{"compound": "methylated a-SiO2 (SiOCH model) with 2.8 Si-CH3 and 1.4 OH per nm²", "system": "1-hexene adsorbed, supercell area of 1.45 nm²", "method": "transition-state theory on rev-vdW-DF2//r²SCAN+rVV10", "remark": "not checked against measurements; one patch of a glass that a learned potential made; the slab may have a lower form", "Arrhenius desorption activation energy of the intact molecule at 250 °C [eV]": 0.52, "150 °C rate constant for desorption as the intact molecule, as log10(k/s⁻¹)": 10.8, "250 °C rate constant for desorption as the intact molecule, as log10(k/s⁻¹)": 12.0, "350 °C rate constant for desorption as the intact molecule, as log10(k/s⁻¹)": 12.8}